{"formula": "orthorhombic intermetallic Ba2NiRhIn4", "sg": "#38", "xc": "DFT (r2SCAN)", "R at λ = 450 nm [%]": 47, "R at λ = 550 nm [%]": 44, "R at λ = 633 nm [%]": 51, "R at λ = 650 nm [%]": 52}
{"formula": "Mg5Pt6Cu", "sg": "Immm", "xc": "DFT (r2SCAN)", "theoretical band-gap energy (incl. SOC) [eV]": 0.00}
{"formula": "tetragonal barium gallium aluminum germanide Ba2GaAl4Ge3", "sg": "#115", "xc": "DFT (r2SCAN)", "ΔHf [eV per atom]": -0.38}
{"formula": "monoclinic CrCl3·6H2O", "sg": "#15", "xc": "r²SCAN+U+rVV10 shifted to the HSE06 gap", "zero-frequency electronic refractive index": 1.63, "clamped-ion dielectric permittivity ε(∞)": 2.65, "n(589 nm)": 1.65, "Δn (long-wavelength limit)": 0.104, "Δn(589 nm)": 0.116, "Abbe number (νd)": 42}